Simulation summary

Within a collision-limit estimate on PBE0-D3(BJ), the gas-phase reaction Ga(dmp)3 → Ga(dmp)2 + dmp (dmp: 3-dimethylaminopropyl) (remark: not checked against measurements) is found to have a log10 of the upper-bound first-order rate constant (s⁻¹) in the high-pressure limit at 200 °C of -10.8, a log10 of the upper-bound first-order rate constant (s⁻¹) in the high-pressure limit at 300 °C of -5.0 and a log10 of the upper-bound first-order rate constant (s⁻¹) in the high-pressure limit at 400 °C of -1.0.
a free-standing (001) film of 6 cation layers cut from polar orthorhombic (Pca21) ZrO2 (polar axis c, with 2 HF taken up on each face per 27 Å² cell, faces named by its polarization as cut) was studied in one-shot HSE06 on r2SCAN+rVV10 orbitals and geometries (remark: not checked against measurements), where its E_rel of the parent crystal (reference: bulk monoclinic P21/c) equals 62.4 meV per cation.
Within PBE0-D3(BJ)//ωB97X-D3(BJ), gaseous MoBr(CO)4 (name: bromotetracarbonylmolybdenum) (remark: not checked against measurements; a ground state's spin is unsure) is found to have an adiabatic IE of 7.97 eV.
Te substituting for Se in free-standing monolayer 1T-ZrSe2 was studied in r2SCAN+rVV10, where its stable charge state at midgap Fermi level equals 0.00 e.
a Si dangling bond (backed by two Si and one O) near the interface of Hf0.5Zr0.5O2/SiO2 on Si(001) (0.5 Å into the Si from interface 4, the lower (001) face of Si against SiO2) was studied in DFT-HSE06 (remark: one site in one model), where its net spin moment of the cell at charge +1 equals 0.00 μ_B, its nearest-neighbor distance of the Si atom, to O, charge state +1 equals 1.594 Å and its IAO charge of the Si atom, charge state +1 equals 0.85 e.
Si–N bond cleavage by HF2⁻ at Si(OH)2-NH in the Si(OH)2NH(SiH2NH)2 ring (silicon nitride cluster model) in aqueous solution (microsolvated by 3 extra waters, 1 mol/L etchant, associative route) was studied in r2SCAN-D4/SMD//B3LYP-D4 (remark: this method missed its lab check), where its G(reactant complex) − G(separated reactants) at 25 °C equals 7.1 kJ mol⁻¹, its activation free energy from the separated reactants to the first transition state (Si–F bond formation) at 25 °C equals 51.3 kJ mol⁻¹, its free energy ΔG of the reaction intermediate referenced to infinitely separated reactants (adduct, 25 °C) equals 1.3 kJ mol⁻¹, its relative free energy of TS2 at 25 °C (Si-N cleavage, separated reactants taken as zero) equals 0.1 kJ mol⁻¹ and its free energy of the product complex with respect to the isolated reactants at 25 °C equals -49.7 kJ mol⁻¹.
The zinc-zinc pair (Zn_Si–Zn_Si) in diamond cubic Si (charge +1, spin 1/2, about C2h symmetry, nucleus: Si with 4 Si at 2.34 to 2.36 Å, 2.34 Å from the atom with the most spin, mean of 4 alike) was studied in PBEsol on HSE06 geometries (remark: probably depends on the cell's size; sensitive to the k-mesh), where its Voronoi spin population of the atom equals 0.012 electrons.
Within scalar-relativistic r2SCAN, the isolated neutral As–Hg diatomic system (lowest state identified, spin-unrestricted SCF) is found to have a ⟨S^2⟩ at 0.35 Å separation of 1.76, a ⟨S^2⟩ at 0.4 Å separation of 0.75, a ⟨S^2⟩ at 0.45 Å separation of 0.76, a ⟨S^2⟩ at 0.5 Å separation of 0.76, a ⟨S^2⟩ at 0.6 Å separation of 0.75 and a ⟨S^2⟩ at 0.7 Å separation of 0.75.
Within r2SCAN+rVV10, a Cl atom (bonded to Hf, and to Al of the surface; one of 4 alike) of intact adsorbed HfCl4 on pristine AlN (10-10) facet (at a coverage of 1.08/nm²) is found to have an internuclear distance of the chlorine-hafnium bond of 2.60 Å, a Cl–Al bond length to the surface of 2.36 Å and a height above the topmost non-hydrogen atom of the adsorbate-free surface of 2.1 Å.
AlCo [Pm-3m, no. 221] was studied in RPBE on rescaled PBEsol geometries (remark: not checked against measurements), where its bulk ballistic conductance per unit area along [100] at 300 K equals 0.467 ×10¹⁵ S/m².
the Cu(CH3C(O)CHC(CH2)O) adspecies on (111)-oriented Cu was studied in rev-vdW-DF2 (remark: this method missed its lab check), where its E_form using solid Cu and CH4, H2O and H2 gases as references equals 6.06 eV.
P42/nmc tetragonal ZrO2 containing 6.25% scandium and 6.25% tantalum on the metal sites (zero stress, one Zr28Sc2Ta2O64 special quasirandom structure (SQS)) was studied in DFT-HSE06 (remark: the same calculation in r2SCAN+rVV10 missed its lab check), where its tr(ε^S)/3 (static, relative) equals 56.8, its lowest principal low-frequency permittivity at constant strain, electronic plus ionic equals 18.7, its ε2^S (static, ε1^S ≤ ε2^S ≤ ε3^S, principal values) equals 71.3 and its largest principal static dielectric constant at fixed strain equals 80.2.
As on Ge's site at the 30° Shockley partial in Ge [Fd-3m, no. 227] (Burgers vector 1/6⟨112⟩, line along ⟨110⟩, glide plane (111), core structure: glide set, with its core atoms paired along the line, one defect per 16.1 Å of line) was studied in DFT-r2SCAN (remark: this method missed its lab check in Si), where its Eb to the dislocation (Eb > 0 attractive), EF − E_VBM = 0.09 eV equals 0.17 eV and its Eb to the dislocation (Eb > 0 attractive), EF − E_VBM = 0.23 eV equals 0.17 eV.
A gallium-on-tin substitution in rutile O2Sn [P4_2/mnm, no. 136] (charge 0, spin 1/2, about C2v symmetry, nucleus: Sn with 6 O at 2.02 to 2.19 Å, 2.19 Å from the atom with the most spin, mean of 2 alike) was studied in DFT-HSE06 (remark: the isotropic part lacks core polarization), where its A(¹¹⁹Sn) principal value (smallest in magnitude) equals 111 MHz, its intermediate-magnitude principal value of the ¹¹⁹Sn hyperfine tensor equals 116 MHz and its largest-magnitude principal value of the ¹¹⁹Sn hyperfine tensor equals 133 MHz.
Si substituting for Ru at the Σ9 (221)[1-10] symmetric tilt grain boundary in CsCl-type RuAl (3.75 solute atoms per nm²) was studied in LAK + Landauer transport (remark: the same calculation in r2SCAN missed its lab check on pure metals' clean boundaries; may not be converged), where its solute contribution to the specific grain boundary resistance equals 1.17 fΩ m², its RA equals 2.07 fΩ m², its 1 − T̄ (T̄ = mean electron transmission probability) equals 74.0 % and its area-normalised Landauer conductance, G/A equals 0.3576 ×10¹⁵ S/m².
Within transition-state theory on optB88-vdW//r2SCAN+rVV10, the reaction Mo(PhEt)2 → C16H19Mo* + H* (by C-H scission; Mo(PhEt)2 = bis(ethylbenzene)molybdenum) at a full inhibitor layer of bis(dimethylamino)dimethylsilane (bound by SiMe2(NMe2)2 → SiC4H12N* + C2H6N*; 1.3 per nm²), less one molecule per cell, on bare W(110) (1.48 nm² cell, gas at 10 Pa) (remark: not checked against measurements; a structure isn't fully relaxed; crowded by its periodic images; with estimated vibrations) is found to have a log10 of the site-normalised net rate (s⁻¹) at 150 °C, parallel reactions not considered of 3.3, a log10 of the site-normalised net rate (s⁻¹) at 250 °C, parallel reactions not considered of 4.1 and a log10 of the site-normalised net rate (s⁻¹) at 350 °C, parallel reactions not considered of 4.1.
An O atom (in C2H6AlO3; bonded to C and O; accepting an H bond from O) of the adsorbed product of the step O-AlMe2* + O3 → O-AlMe(OOOMe)* (earlier: AlMe3 monomer binds at O-H and loses Me as CH4) on hydroxyl-terminated α-Al2O3(0001) at a bridging OH coverage of 15.3 nm⁻² (at a coverage of 0.73/nm²) was studied in r2SCAN ΔSCF on r2SCAN+rVV10 geometries (remark: its lab check passed, but had no case like this; the product may have lower forms), where its initial-state O 1s chemical shift referenced to the substrate signal equals 3.22 eV.
gaseous MoCp2(NH2) (name: amidobis(cyclopentadienyl)molybdenum) was studied in ωB97M-V without VV10//ωB97X-D3(BJ), where its permanent dipole moment (PDM) equals 0.99 D.
Within B2GP-PLYP-D3(BJ)//ωB97X-D3(BJ), the gas-phase dissociative ionization e⁻ + triazole → C2H2N3⁺ (SMILES C1=NC=N[N]1) + H + 2 e⁻ (parent molecule: 1,2,4-triazole) (remark: this method's mean absolute error is over its lab check's limit; a ground state's spin is unsure) is found to have a thermodynamic energy threshold E_thr at 0 K of 14.82 eV.
the gas-phase reaction NiCl2 + H2 → NiHCl + HCl was studied in transition-state theory on ωB97M-V (remark: not checked against measurements; the saddle lies below the separated products; the program warned about an electronic state; oxidative addition wasn't searched), where its lg(k′/s⁻¹) at 200 °C and 100 Pa coreactant partial pressure, pseudo-first-order equals -6.9, its lg(k′/s⁻¹) at 300 °C and 100 Pa coreactant partial pressure, pseudo-first-order equals -4.7 and its lg(k′/s⁻¹) at 400 °C and 100 Pa coreactant partial pressure, pseudo-first-order equals -3.2.
Within r2SCAN + a Boltzmann size-effect model, β-brass (CuZn) (single-crystalline, (001) top surface, I ∥ [100], specularity parameter p = 0 at all surfaces) (remark: not checked against measurements; its bulk resistivity comes from a calculation that missed its lab check) is found to have a 295 K resistivity of a 5 nm-thick film of 10.6 μΩ·cm, a 295 K resistivity of a 10 nm-thick film of 7.42 μΩ·cm and a 295 K resistivity of a 20 nm-thick film of 5.67 μΩ·cm.
Within DFT-HSE06, Si_Zn + H near the interface of amorphous Al2O3 on amorphous InGaZn4O7 (2.6 Å from interface 1 on the amorphous InGaZn4O7 side) (remark: one site in one model; this method missed its lab check) is found to have an A_iso(115In) of the atom with the highest spin population, q = +2 of 4671.2 MHz.
Within rev-vdW-DF2, an adlayer of atomic O on Al/Ni-terminated NiAl(110) (0.94 nm² cell) is found to have a work function at an adsorbate density of 1.1 nm⁻² of 4.96 eV, a mean Bader charge per adsorbate at 1.1 per nm² of -1.53 e, a work function at an adsorbate density of 4.3 nm⁻² of 5.17 eV, a mean Bader charge per adsorbate at 4.3 per nm² of -1.53 e, a work function at an adsorbate density of 8.5 nm⁻² of 5.76 eV and a mean Bader charge per adsorbate at 8.5 per nm² of -1.51 e.
The step along [0001] on the (10-10) surface of Ru [P6_3/mmc, no. 194] (one-layer step derived from non-reconstructed vicinal (6-1-50), 14.8 Å terraces capped by a narrowly spaced plane pair, second most energetically favorable edge termination at the PBEsol level, its lowest-coordination site being Ru with 5 nearest neighbors, results for the Ru atom having 11 neighbors inside a 3.15 Å radius) was studied in DFT-PBEsol, where its displacement Δz from the ideal bulk site along the outward normal of the vicinal surface equals 0.00 Å, its average bond length change relative to bulk equals -0.1 % and its centre of the occupied d band (εd − EF) equals -3.15 eV.
One H2O molecule in a-C:H (36 at.% H, C96H54) (passing through the 26-membered carbon ring at one cell's bottleneck, centered 1.39 Å from the nearest atom of the glass before gas insertion, closest approach H to H 1.83 Å) was studied in r2SCAN+rVV10 (remark: not checked against measurements; the glass is a bond-switching model; for the intact gas, which may also react with the glass), where its gas permeation barrier, taken as the maximum insertion energy along the easiest path through the glass with respect to the free gas equals 1.53 eV, its diffusion barrier (highest point on the lowest-barrier path through the glass, relative to the lowest-energy site) equals 1.98 eV and its zero-point contribution to the permeation barrier equals 0.11 eV.
Within ωB97X-D3(BJ), the gas-phase silylation Ti(N(CH3)2)3Cp + SiH4 → Ti(N(CH3)2)3(SiH3) + CpH is found to have a length of the first reactant's titanium–carbon bond undergoing reaction of 2.39 Å, a MBO(Ti–C) for the reacting bond in the first reactant of 1.74, a first reactant's Hirshfeld charge on titanium of 0.44 e, a d(H–Si) of the reacting bond in the second reactant of 1.48 Å and a Mayer bond order of the reacting H-Si bond in the second reactant of 0.96.
the gas-phase reaction ScFCl2 → ScCl2 + F was studied in a collision-limit estimate on CCSD(T)//PBE0-D3(BJ) (remark: not checked against measurements), where its log10 of the upper-bound first-order rate constant (s⁻¹) in the high-pressure limit at 200 °C equals -55.5, its log10 of the upper-bound first-order rate constant (s⁻¹) in the high-pressure limit at 300 °C equals -42.9 and its log10 of the upper-bound first-order rate constant (s⁻¹) in the high-pressure limit at 400 °C equals -34.0.
Within ωB97M-V//ωB97X-D3(BJ), gas-phase negative ion formation via e⁻ + CoOCl → CoO⁻ + Cl (remark: not checked against measurements; a ground state's spin is unsure) is found to have a thermodynamic energy threshold E_thr at 0 K of 2.44 eV.
Within DFT (LDA), charge-compensated Y/Sc co-doped polar orthorhombic ZrO2 (Pca2_1) with Y on 3.12% and Sc on 3.12% of cation sites and vacancies on 1.56% of O sites (0 GPa, one Zr30YScO63 quasirandom supercell, spatially uniform +P to −P switching, tetragonal pathway) (remark: not checked against measurements) is found to have an energy barrier for polarization reversal of 26.8 meV per formula unit, an energy difference between the reversed and initial states at fixed dopant positions of 7.2 meV per formula unit and a half of the polarisation reversal 2P_s along the c-axis of 51.5 μC cm⁻².
the gas-phase reaction HfCl3(OSiH3) → HfCl2(OSiH3) + Cl was studied in a collision-limit estimate on ωB97M-V//PBE0-D3(BJ) (remark: not checked against measurements), where its log10 of the upper-bound first-order rate constant (s⁻¹) in the high-pressure limit at 200 °C equals -38.3, its log10 of the upper-bound first-order rate constant (s⁻¹) in the high-pressure limit at 300 °C equals -28.5 and its log10 of the upper-bound first-order rate constant (s⁻¹) in the high-pressure limit at 400 °C equals -21.6.
gaseous SiHCl (name: chlorosilylene) was studied in PBE0-D3(BJ)//ωB97X-D3(BJ) (remark: not checked against measurements), where its vertical electron affinity equals 1.11 eV and its vertical detachment energy (VDE) of the anion equals 1.42 eV.
The carbon interstitial in bixbyite In2O3 (Δμi = 0 for all elements, relative to the elemental phases) was studied in r2SCAN with HSE06 band edges (remark: a lower state may be missing; an unsure finite-size correction; not checked against measurements), where its defect formation energy E^f for a mid-gap Fermi level equals -0.42 eV and its most stable charge state with the Fermi level at midgap equals 4 e.